{"formula": "tungsten titanium molybdenum silicide W2TiMoSi4", "sg": "Pmm2", "case": "neutral Ti vacancy (next to 6 Si, 2 Ti and 4 W), 32-site supercell", "xc": "PBEsol", "density of states within about 0.4 eV of the Fermi level [states/eV per atom]": 0.492}
{"formula": "Heusler Co2MnGa", "sg": "Fm-3m", "xc": "PBEsol", "magnetic moment [μB per atom]": 1.02, "expt.": "saturation moment per atom 1.01 μB (cubic Heusler)"}
{"formula": "TiSi3C4", "sg": "Cm", "xc": "HSE06", "calculated smallest direct gap [eV]": 3.034}
{"formula": "hafnium zirconium palladium silicide Hf2ZrPd4Si4", "sg": "C2/m", "case": "neutral Pd self-interstitial, 33-site supercell", "xc": "PBEsol", "calculated gap between filled and empty levels [eV]": 0.000}
{"formula": "Ba2SrAu6 intermetallic", "sg": "P6/mmm", "case": "(10-10)-oriented surface, slab thickness = 21.4 Å", "xc": "WC", "work function [eV]": 3.01}
{"formula": "ScAgGa intermetallic", "sg": "Immm", "case": "(100)-oriented surface, slab thickness = 8.9 Å", "xc": "HISS", "work function [eV]": 4.40}
{"formula": "CaZnSn intermetallic", "sg": "Pnma", "case": "(001)-oriented surface, slab thickness = 15.9 Å", "xc": "HSE06", "density of states within about 0.2 eV of the Fermi level [states/eV per atom]": 0.175}
{"formula": "Cd5ZnS3Se3", "sg": "R3", "case": "substitutional Bi on the Se site (site 3 of 3), sublattice concentration 1/12", "xc": "r2SCAN", "net spin moment of the cell [μB]": 1, "largest spin moment on one atom [μB]": 0.277}
{"formula": "thallium(I) oxide", "sg": "R-3m", "case": "sheet, N = 2 layers", "xc": "r2SCAN+rVV10", "calculated band gap [eV]": 1.14}
{"formula": "Ta3MnRu2", "case": "(110) film, about 9 Å thick, with V for the outermost Mn", "xc": "PBEsol", "mean distance to the nearest neighbour [Å]": 2.616, "height between the outermost atoms [Å]": 6.770, "distance from a replaced site to the nearest atom of the rest of the film [Å]": 2.591}
{"formula": "lanthanum iron silicide LaFeSi3", "sg": "I4mm", "case": "(100)-oriented surface, slab thickness = 6.2 Å", "xc": "HISS", "density of states within about 0.2 eV of the Fermi level [states/eV per atom]": 0.406}
{"formula": "LaCo2", "sg": "Fd-3m", "case": "Al substituting for Co, 1 in 16", "xc": "HSE06", "remark": "doubtful: the cells may be in different spin or electronic states, so their differences needn't come from the stated change", "substitution energy [eV]": -2.49}
{"formula": "Mg2CdS2Se(010) surface", "sg": "Cmc2_1", "case": "slab thickness = 10.7 Å", "xc": "SCAN", "ionization energy [eV]": 6.42}
{"formula": "Ta2Rh3 intermetallic", "sg": "Fdd2", "case": "(010)-oriented surface, slab thickness = 13.1 Å", "xc": "OFR2", "remark": "doubtful: it includes the strain energy of another functional's geometry", "surface energy [J/m²]": 2.90}
{"formula": "ordered SrPb2Te0.5Se2.5", "sg": "C2", "xc": "PBEsol", "remark": "doubtful", "electron effective mass [electron masses]": 0.20}
{"formula": "BiTeS2O(101) surface", "sg": "P4/nmm", "case": "slab thickness = 11.3 Å", "xc": "r2SCAN-L", "work function [eV]": 4.70}
{"formula": "InGa2As3", "sg": "Pmm2", "case": "neutral Ga vacancy (site 2 of 3), 24-atom cell, from the pure elements", "xc": "PBEsol", "remark": "doubtful", "formation energy [eV]": 2.94}
{"formula": "In3Al2N2P3(010) surface", "sg": "Imm2", "case": "slab thickness = 5.8 Å", "xc": "HSE06", "calculated band gap [eV]": 0.91}
{"formula": "Nb6PtAl intermetallic", "sg": "Pm-3", "case": "neutral Nb on the Al site, 32-site supercell", "xc": "r2SCAN", "density of states within about 0.4 eV of the Fermi level [states/eV per atom]": 1.049}
{"formula": "calcium gold bismuth selenide CaAuBiSe3", "sg": "P2_1/m", "xc": "HLE17", "calculated smallest direct gap [eV]": 0.630}
{"formula": "PbSnSSe", "sg": "P2/m", "case": "neutral Pb interstitial, 32-atom cell", "xc": "HSE06", "calculated widest gap near the Fermi level [eV]": 0.252, "calculated gap between filled and empty levels [eV]": 0.252}
{"formula": "InAl4P2As3", "sg": "Imm2", "xc": "MACE-MPA-0+D3(BJ) (machine-learned potential)", "shear modulus (Hill average) [GPa]": 35.21, "Young's modulus (Hill average) [GPa]": 93.02, "Poisson's ratio (Hill average)": 0.321, "Vickers hardness (empirical estimate) [GPa]": 5.316, "longitudinal speed of sound in a polycrystal [km/s]": 5.981, "transverse speed of sound in a polycrystal [km/s]": 3.070}
{"formula": "Mg8Ga intermetallic", "sg": "I4/mmm", "case": "substitutional Si on the Ga site, sublattice concentration 1/8", "xc": "r2SCAN", "lattice constant a [Å]": 9.386, "lattice constant c [Å]": 4.388, "mean distance from the doped site to its 12 nearest neighbours [Å]": 3.062, "change in volume per atom [%]": -0.258}
{"formula": "Mg2Sn2GeO8(100) surface", "sg": "C2/m", "case": "slab thickness = 5.0 Å", "xc": "r2SCAN+rVV10", "surface energy [J/m²]": 0.82}